Calculated properties

dicalcium silicate (Ca2SiO4) in C2/c was studied in r²SCAN, where its average Bader volume per Ca atom equals 12.2 Å³, its average Bader volume per Si atom equals 2.9 Å³ and its average Bader volume per O atom equals 16.8 Å³.

Nb2IrS6 in C2/m was studied in r2SCAN+rVV10, where its average Bader volume per Ir atom equals 15.2 Å³, its average Bader volume per Nb atom equals 11.8 Å³ and its average Bader volume per S atom equals 22.9 Å³.

Within r²SCAN, NiMg2Ba in Cmcm is found to have an average Bader volume per Ba atom of 31.7 Å³, an average Bader volume per Mg atom of 15.3 Å³ and an average Bader volume per Ni atom of 42.0 Å³.

rock-salt MgS in Fm-3m was studied in r²SCAN, where its average Bader volume per Mg atom equals 5.6 Å³ and its average Bader volume per S atom equals 29.6 Å³.

Al2Rh4FeSc in P4/mmm was studied in r²SCAN, where its average Bader volume per Sc atom equals 9.1 Å³, its average Bader volume per Fe atom equals 10.2 Å³, its average Bader volume per Rh atom equals 20.0 Å³ and its average Bader volume per Al atom equals 6.4 Å³.

Al4AuRhSr2 in Amm2 was studied in r²SCAN, where its average Bader volume per Sr atom equals 20.6 Å³, its average Bader volume per Rh atom equals 36.8 Å³, its average Bader volume per Au atom equals 37.5 Å³ and its average Bader volume per Al atom equals 16.5 Å³.

C17H13CuIN3S in P-1 was studied in r2SCAN+rVV10, where its average Bader volume per N atom equals 13.1 Å³, its average Bader volume per H atom equals 6.6 Å³, its average Bader volume per Cu atom equals 15.3 Å³, its average Bader volume per C atom equals 10.6 Å³, its average Bader volume per S atom equals 30.2 Å³ and its average Bader volume per I atom equals 53.7 Å³.

Within r2SCAN+U, MnV2O10P2 in P21/c is found to have an average Bader volume per Mn atom of 9.8 Å³, an average Bader volume per V atom of 7.2 Å³, an average Bader volume per P atom of 2.8 Å³ and an average Bader volume per O atom of 14.5 Å³.

Within r2SCAN+rVV10, U2La2Se7 in Imm2 is found to have an average Bader volume per La atom of 21.0 Å³, an average Bader volume per U atom of 20.8 Å³ and an average Bader volume per Se atom of 29.0 Å³.

Zn6Au2Ba in P4/mmm was studied in r²SCAN, where its average Bader volume per Ba atom equals 25.1 Å³, its average Bader volume per Au atom equals 26.1 Å³ and its average Bader volume per Zn atom equals 15.5 Å³.

Within r2SCAN+rVV10, SnPb3Te4 in P4/mmm is found to have an average Bader volume per Pb atom of 27.4 Å³, an average Bader volume per Sn atom of 26.7 Å³ and an average Bader volume per Te atom of 39.9 Å³.

Within r²SCAN, Y4NiPt3 in Pmm2 is found to have an average Bader volume per Y atom of 15.6 Å³, an average Bader volume per Ni atom of 23.3 Å³ and an average Bader volume per Pt atom of 29.3 Å³.

Within r2SCAN+rVV10, LaTeBr in Pnma is found to have an average Bader volume per La atom of 22.1 Å³, an average Bader volume per Te atom of 40.2 Å³ and an average Bader volume per Br atom of 28.5 Å³.

Within r²SCAN, α-calcium pentafluoroaluminate in C2/c is found to have an average Bader volume per Ca atom of 11.5 Å³, an average Bader volume per Al atom of 3.0 Å³ and an average Bader volume per F atom of 15.3 Å³.

Within r2SCAN+U, Rh2CuAg3O6 in C2/m is found to have an average Bader volume per Ag atom of 18.5 Å³, an average Bader volume per Cu atom of 8.3 Å³, an average Bader volume per Rh atom of 11.4 Å³ and an average Bader volume per O atom of 10.4 Å³.

AuPdBa2P2 in P-6m2 was studied in r2SCAN+rVV10, where its average Bader volume per Ba atom equals 25.6 Å³, its average Bader volume per Pd atom equals 22.7 Å³, its average Bader volume per Au atom equals 25.7 Å³ and its average Bader volume per P atom equals 24.3 Å³.